Computed values

ZrAl [Cmcm], 0.2 at.% Zr-rich by PBEsol + transition-state theory with r²SCAN vibrations (remark: the same calculation in r2SCAN missed its lab check on diffusion in compounds; a lower path may exist) -> Arrhenius activation energy at 300 °C of the net-transport (not tracer) diffusivity of Al (along c) 2.09 eV, log10 of the net-transport (not tracer) diffusivity of Al in cm²/s at 100 °C (along c) -33.2, log10 of the net-transport (not tracer) diffusivity of Al in cm²/s at 300 °C (along c) -23.4, log10 of the net-transport (not tracer) diffusivity of Al in cm²/s at 400 °C (along c) -20.6
Al3Ti [I4/mmm], off-stoichiometric, +0.2 at.% Al, Strukturbericht D0_22 by PBEsol + transition-state theory with r²SCAN vibrations (remark: the same calculation in r2SCAN missed its lab check on diffusion in compounds; a lower path may exist) -> Arrhenius activation energy at 300 °C of the net-transport (not tracer) diffusivity of Al (along c) 3.55 eV, log10 of the net-transport (not tracer) diffusivity of Al in cm²/s at 100 °C (along c) -48.5, log10 of the net-transport (not tracer) diffusivity of Al in cm²/s at 300 °C (along c) -31.8, log10 of the net-transport (not tracer) diffusivity of Al in cm²/s at 400 °C (along c) -27.1
HfAl [Cmcm], 0.2 at.% Hf-rich by PBEsol + transition-state theory with r²SCAN vibrations (remark: the same calculation in r2SCAN missed its lab check on diffusion in compounds; a lower path may exist) -> Arrhenius activation energy at 300 °C of the net-transport (not tracer) diffusivity of Al (along b) 3.50 eV, log10 of the net-transport (not tracer) diffusivity of Al in cm²/s at 100 °C (along b) -50.4, log10 of the net-transport (not tracer) diffusivity of Al in cm²/s at 300 °C (along b) -33.9, log10 of the net-transport (not tracer) diffusivity of Al in cm²/s at 400 °C (along b) -29.4
Cu3Al [Pmmn], off-stoichiometric with 0.2 at% extra Al, axes chosen so that a < b by PBEsol + transition-state theory with r²SCAN vibrations (remark: the same calculation in r2SCAN missed its lab check on diffusion in compounds; leaves out a mechanism that could be faster; a lower path may exist) -> Arrhenius activation energy at 300 °C of the net-transport (not tracer) diffusivity of Al (along c) 1.82 eV, log10 of the net-transport (not tracer) diffusivity of Al in cm²/s at 100 °C (along c) -28.9, log10 of the net-transport (not tracer) diffusivity of Al in cm²/s at 300 °C (along c) -20.3, log10 of the net-transport (not tracer) diffusivity of Al in cm²/s at 400 °C (along c) -17.9
Re2Al [I4/mmm], stoichiometric crystal by PBEsol + transition-state theory with r²SCAN vibrations (remark: the same calculation in r2SCAN missed its lab check on diffusion in compounds; a lower path may exist) -> Arrhenius activation energy at 300 °C of the net-transport (not tracer) diffusivity of Al (along c) 7.48 eV, log10 of the net-transport (not tracer) diffusivity of Al in cm²/s at 100 °C (along c) -98.7, log10 of the net-transport (not tracer) diffusivity of Al in cm²/s at 300 °C (along c) -63.5, log10 of the net-transport (not tracer) diffusivity of Al in cm²/s at 400 °C (along c) -53.7
Ru2Al3 [I4/mmm], stoichiometric composition by r²SCAN + transition-state theory with r²SCAN vibrations (remark: this method missed its lab check on diffusion in compounds; uses lower magnetic states in which it wasn't relaxed; a lower path may exist) -> Arrhenius activation energy at 300 °C of the net-transport (not tracer) diffusivity of Al (in the basal plane) 3.25 eV, log10 of the net-transport (not tracer) diffusivity of Al in cm²/s at 100 °C (in the basal plane) -45.2, log10 of the net-transport (not tracer) diffusivity of Al in cm²/s at 300 °C (in the basal plane) -29.9, log10 of the net-transport (not tracer) diffusivity of Al in cm²/s at 400 °C (in the basal plane) -25.7, prefactor of the net-transport (not tracer) diffusivity of Al (in the basal plane) 0.05 cm²/s, activation volume of the net-transport (not tracer) diffusivity of Al (in the basal plane) 0.60 atomic volumes
Al8Mo3 [C2/m], 0.2 at.% Mo-rich, unit cell with β = 101° by r²SCAN + transition-state theory with r²SCAN vibrations (remark: this method missed its lab check on diffusion in compounds; a lower path may exist) -> Arrhenius activation energy at 300 °C of the net-transport (not tracer) diffusivity of Al (along a) 2.77 eV, log10 of the net-transport (not tracer) diffusivity of Al in cm²/s at 100 °C (along a) -39.0, log10 of the net-transport (not tracer) diffusivity of Al in cm²/s at 300 °C (along a) -25.9, log10 of the net-transport (not tracer) diffusivity of Al in cm²/s at 400 °C (along a) -22.3, prefactor of the net-transport (not tracer) diffusivity of Al (along a) 0.03 cm²/s, activation volume of the net-transport (not tracer) diffusivity of Al (along a) 0.70 atomic volumes
Al3V [I4/mmm], stoichiometric, D0_22 structure by r²SCAN + transition-state theory with r²SCAN vibrations (remark: this method missed its lab check on diffusion in compounds; a lower path may exist) -> Arrhenius activation energy at 300 °C of the net-transport (not tracer) diffusivity of Al (in the basal plane) 2.76 eV, log10 of the net-transport (not tracer) diffusivity of Al in cm²/s at 100 °C (in the basal plane) -38.5, log10 of the net-transport (not tracer) diffusivity of Al in cm²/s at 300 °C (in the basal plane) -25.5, log10 of the net-transport (not tracer) diffusivity of Al in cm²/s at 400 °C (in the basal plane) -21.9, prefactor of the net-transport (not tracer) diffusivity of Al (in the basal plane) 0.06 cm²/s, activation volume of the net-transport (not tracer) diffusivity of Al (in the basal plane) 0.99 atomic volumes
Al5Mo [R-3c], stoichiometric composition by RPBE + transition-state theory with r²SCAN vibrations (remark: the same calculation in r2SCAN missed its lab check on diffusion in compounds; a lower path may exist) -> Arrhenius activation energy at 300 °C of the net-transport (not tracer) diffusivity of Al (along c) 1.38 eV, log10 of the net-transport (not tracer) diffusivity of Al in cm²/s at 100 °C (along c) -20.2, log10 of the net-transport (not tracer) diffusivity of Al in cm²/s at 300 °C (along c) -13.7, log10 of the net-transport (not tracer) diffusivity of Al in cm²/s at 400 °C (along c) -12.0
Al3Zr [Pm-3m], 0.2 at.% Al-rich by r²SCAN + transition-state theory with r²SCAN vibrations (remark: this method missed its lab check on diffusion in compounds; a lower path may exist) -> Arrhenius activation energy at 300 °C of the net-transport (not tracer) diffusivity of Al 1.89 eV, log10 of the net-transport (not tracer) diffusivity of Al in cm²/s at 100 °C -26.9, log10 of the net-transport (not tracer) diffusivity of Al in cm²/s at 300 °C -18.0, log10 of the net-transport (not tracer) diffusivity of Al in cm²/s at 400 °C -15.5, prefactor of the net-transport (not tracer) diffusivity of Al 0.04 cm²/s, activation volume of the net-transport (not tracer) diffusivity of Al 1.18 atomic volumes
Al3Ni [Pnma], 0.2 at.% excess Ni by r²SCAN + transition-state theory with r²SCAN vibrations (remark: this method missed its lab check on diffusion in compounds; leaves out a mechanism that could be faster; a lower path may exist) -> Arrhenius activation energy at 300 °C of the net-transport (not tracer) diffusivity of Al (along a) 1.85 eV, log10 of the net-transport (not tracer) diffusivity of Al in cm²/s at 100 °C (along a) -27.0, log10 of the net-transport (not tracer) diffusivity of Al in cm²/s at 300 °C (along a) -18.3, log10 of the net-transport (not tracer) diffusivity of Al in cm²/s at 400 °C (along a) -15.8, prefactor of the net-transport (not tracer) diffusivity of Al (along a) 0.01 cm²/s, activation volume of the net-transport (not tracer) diffusivity of Al (along a) 0.99 atomic volumes
CuAl [C2/m], 0.2 at.% excess Al, cell with β = 125° by RPBE + transition-state theory with r²SCAN vibrations (remark: the same calculation in r2SCAN missed its lab check on diffusion in compounds; leaves out a mechanism that could be faster; a lower path may exist) -> Arrhenius activation energy at 300 °C of the net-transport (not tracer) diffusivity of Al (along b) 1.31 eV, log10 of the net-transport (not tracer) diffusivity of Al in cm²/s at 100 °C (along b) -20.0, log10 of the net-transport (not tracer) diffusivity of Al in cm²/s at 300 °C (along b) -13.9, log10 of the net-transport (not tracer) diffusivity of Al in cm²/s at 400 °C (along b) -12.1